1. TiN(100) (clean surface), H2 adsorbed on a full inhibitor layer of butylamine (bound by BuNH2 → C4H10N* + ½ H2; 5.6 per nm²), 1.78 nm² slab cell, gas phase at 10 Pa: transition-state theory on optB88-vdW//r2SCAN+rVV10 (remark: r2SCAN+rVV10 missed its lab check on layers' densities and losses) base-10 logarithm of the equilibrium fractional coverage of the intact adsorbate at 250 °C, without reactions -10.5
2. a-HfO2 (6.7 OH/nm²), Si2H6 adsorbed, 1.19 nm² slab cell, gas phase at 10 Pa: transition-state theory on ωB97M-V//r2SCAN+rVV10 (remark: not checked against measurements; one patch of a glass that a learned potential made) base-10 logarithm of the equilibrium fractional coverage of the intact adsorbate at 250 °C, without reactions -5.3
3. amorphous SiO2 with 4.1 OH per nm², reaction Mo(MeCp)(CO)2(NO) → Mo(MeCp)(CO)(NO)* + CO (Mo(MeCp)(CO)2(NO) = dicarbonyl(methylcyclopentadienyl)(nitrosyl)molybdenum) at a full inhibitor layer of (dimethylamino)trimethylsilane (bound by SiMe3(NMe2) + H* → SiC3H9* + C2H7N; 2.8 per nm²), 1.45 nm² cell: rev-vdW-DF2//r2SCAN+rVV10 (remark: not checked against measurements; one patch of a glass that a learned potential made; the slab has a lower form) ΔETS (vs. separated reactants) 2.17 eV, activation energy from the adsorbed state 2.67 eV, transition-state destabilization by the inhibitor (positive if raised), inhibited minus uninhibited surface at their respective best sites 1.27 eV, adsorbed-product state energy with respect to the isolated reactants 1.76 eV, energy of the separated products relative to the separated reactants 1.88 eV
4. bare Ru(0001), reaction C4H7O2* + H2O → nPrCOOH + OH* at a full inhibitor layer of butanoic acid (bound by nPrCOOH → C4H7O2* + ½ H2; 6.3 per nm²), 1.57 nm² cell: r2SCAN+rVV10 (remark: the saddle may be that of another motion) QTAIM charge of the reacting H atom at the transition state 0.66 e
5. clean W(110) surface, (cyclopentadienyl)trimethoxohafnium adsorbed on a full inhibitor layer of acetic acid (bound by AcOH → C2H3O2* + ½ H2; 7.4 per nm²), less one molecule per cell,, 1.48 nm² surface unit cell: transition-state theory on optB88-vdW//r2SCAN+rVV10 (remark: not checked against measurements; with estimated vibrations) 150 °C rate constant for desorption as the intact molecule, as log10(k/s⁻¹) 12.6